First-principles data

At the DFT (r2SCAN) level, LaPt3B (space group P4mm, tetragonal) shows an electron-phonon resistivity at 300 K of 8.6 μΩ·cm.
At the DFT (r2SCAN) level, TiMoGeSi3 (space group P4mm, tetragonal) shows an E_f of -0.35 eV per atom.